Calculated properties

orthorhombic Fe3Ni3Pt8In2 [Fmm2] | HSE (remark: doubtful: it includes the strain energy of another functional's geometry) | energy of mixing from Fe3Pt4In and Ni3Pt4In in the Pmmm structure -40.90 meV/atom